Formula & Space group & Method & Remark & Total magnetic moment per atom [μB per atom] \\
\hline
NdSBr & No. 14 & DFT (PBE) & 4f moments left out & 0.00 \\
HfCoH3 & Cmcm & DFT (PBE) & - & 0.00 \\
Cs$_{2}$Si$_{2}$S$_{5}$ & No. 121 & DFT (PBE) & - & 0.00 \\
CuMnF4 & I4/mcm & DFT (r2SCAN) & - & 0.67 \\
U$_{2}$TaC$_{3}$ & No. 164 & DFT (r2SCAN) & - & 0.00 \\
LuSF & No. 166 & DFT (r2SCAN) & - & 0.00 \\
MnTeO5 & P-1 & r2SCAN+U & - & 0.00 \\
ZrFeH$_{4}$ & No. 36 & DFT (r2SCAN) & - & 0.32 \\
MgZr2Nb & Fm-3m & DFT (PBE) & - & 0.00 \\
Ca$_{2}$FeO$_{3}$Cl & No. 129 & DFT (r2SCAN) & - & 0.00 \\
W$_{3}$Ni$_{3}$BP$_{2}$ & No. 174 & DFT (r2SCAN) & - & 0.00 \\
Ti$_{4}$H$_{5}$ & No. 141 & DFT (r2SCAN) & - & 0.00 \\
GaAlTe$_{2}$ & No. 187 & r2SCAN+D4 & - & 0.00 \\
VOBr2 & Ama2 & r2SCAN+U+rVV10 & the magnetic order is undecided & 0.25 \\
CsCrF5 & Immm & r2SCAN+U & - & 0.00 \\
BaGe2SeS4 & C2 & r2SCANh & - & 0.00 \\
Sr$_{2}$FeSb$_{4}$ & No. 5 & DFT (r2SCAN) & - & 0.00 \\
Ho3ScS6 & R-3 & r2SCAN+rVV10 & 4f moments left out & 0.00 \\
Na$_{2}$Cd$_{2}$O$_{3}$ & No. 109 & r2SCAN+U & - & 0.00 \\
InAlF6 & Imma & DFT (r2SCAN) & - & 0.00 \\
Na2CuZr2S5 & R3m & r2SCAN+rVV10 & - & 0.00 \\
ZrNb$_{2}$Ge$_{2}$ & No. 127 & DFT (r2SCAN) & - & 0.00 \\
MgNi$_{2}$H$_{3}$ & No. 64 & DFT (r2SCAN) & - & 0.00 \\
NaLi$_{8}$NSe$_{3}$ & No. 221 & DFT (r2SCAN) & - & 0.00 \\